First-principles data

MgAgAs-type PtTiGe, temperature: 300 by Boltzmann equation in PET-OMat, on a structure that the potential relaxed and DFT didn't → wave-like tunneling fraction of κ_L at room temperature from the Boltzmann transport equation with a machine learning potential 1.03 %, four-phonon scattering fraction for heat-carrying phonons at room temperature (BTE, MLIP) 3.6 %, Λ_50 at room temperature (phonon BTE, MLIP) 130.8 nm, κ_lat (a axis, 300 K, MLIP-BTE) 21.45 W/m-K, κ_ph,b (300 K, MLIP + BTE) 21.45 W/m-K, c-axis lattice thermal conductivity at room temperature from the Boltzmann transport equation with a machine-learned potential 21.45 W/m-K
Cu2HgSnSeS3 (space group Cm), temperature: 300 by Boltzmann equation in PET-MAD, on a structure that the potential relaxed and DFT didn't → average phonon thermal conductivity at room temperature from Boltzmann transport with an ML potential 1.58 W/m-K, maximum directional lattice thermal conductivity κ_lat at room temperature (BTE with MLIP force constants) 1.78 W/m-K, phonon thermal conductivity κ_ph in the direction where it is lowest, from the Boltzmann equation with an ML potential at room temperature 1.19 W/m-K, ratio of largest to smallest principal lattice thermal conductivity at room temperature from the phonon Boltzmann equation with a machine-learnt potential 1.50, Tr(κ_L)/3 of the isotope-pure crystal at room temperature from the phonon Boltzmann equation with an ML interatomic potential 1.59 W/m-K, avg. phonon linewidth/frequency (300 K, BTE, ML potential) 3.89 %